At the r2SCAN level, LaZn2 (space group P6_3/mmc) shows an average Bader charge of La of 1.13 e and an average Bader charge of Zn of -0.56 e.
At the r2SCAN+rVV10 level, RbTlSe2 (space group I4/mcm) shows an E_f of -0.82 eV atom⁻¹.